Simulation summary

The reaction Ga(CH3)3(g) + NH2* → NH(Ga(CH3)2)* + CH4(g) (exchange with a surface group; the two bonds swap partners) at a surface In atom on otherwise clean InN(10-10) (a neighbouring N bears H, 1.61 nm² cell) was studied in r2SCAN+rVV10 (remark: the surface rearranged as it relaxed), where its zero-point correction to Ea from the adsorbed state equals -0.13 eV, its ZPE(TS) − ZPE(separated reactants) equals -0.09 eV, its change in zero-point energy on adsorption, before reaction equals 0.04 eV and its ΔE_ZPE of the overall reaction, from separated reactants to separated products equals -0.04 eV.